Calculated properties

Within scalar-relativistic r2SCAN, an isolated pair of neutral Li and Al atoms (lowest electronic state found) is found to have a highest occupied molecular orbital (HOMO) energy at r = 0.6 Å of -5.27 eV, a highest occupied molecular orbital (HOMO) energy at r = 0.7 Å of -5.33 eV, a highest occupied molecular orbital (HOMO) energy at r = 0.8 Å of -5.34 eV, a highest occupied molecular orbital (HOMO) energy at r = 0.9 Å of -5.28 eV, a highest occupied molecular orbital (HOMO) energy at r = 1 Å of -5.15 eV and a highest occupied molecular orbital (HOMO) energy at r = 1.1 Å of -4.97 eV.
Within HSE06 hybrid DFT, a Si atom (bonded to 3 O at 1.67 to 1.70 Å and 1 Hf at 2.79 Å; 1.7 Å from the defect's centre; 0.6 Å into the amorphous SiO2 from the interface) at an O vacancy (charge 0; 0.5 Å into the monoclinic HfO2 from the interface) in a stack of monoclinic HfO2(001) on amorphous SiO2 (remark: one small model of the interface) is found to have a net charge on Si from ground-state IAO population analysis of 1.09 e.
The reaction O-H* + MoOCl4 → O-MoOCl3* + HCl on hydroxylated monoclinic ZrO2(-111), with 4.5 bridging OH per nm² (1.33 nm² cell, gas at 10 Pa) was studied in transition-state theory on optB88-vdW//r2SCAN+rVV10 (remark: r2SCAN+rVV10 missed its lab check on sticking probabilities; a lower path may exist; includes a rearrangement of the surface), where its Arrhenius activation energy of the reaction from the adsorbed state at 250 °C equals 0.35 eV and its log10 k_fwd (k_fwd in s⁻¹, adsorbed reactant) at 250 °C equals 9.5.
the Ar–Te pair (neutral atoms, isolated) (lowest-energy electronic state found) was studied in scalar-relativistic r2SCAN, where its highest occupied molecular orbital (HOMO) energy at r = 0.6 Å equals -3.79 eV, its highest occupied molecular orbital (HOMO) energy at r = 0.7 Å equals -3.85 eV, its highest occupied molecular orbital (HOMO) energy at r = 0.8 Å equals -3.28 eV, its highest occupied molecular orbital (HOMO) energy at r = 0.9 Å equals -3.62 eV, its highest occupied molecular orbital (HOMO) energy at r = 1 Å equals -4.36 eV and its highest occupied molecular orbital (HOMO) energy at r = 1.1 Å equals -4.36 eV.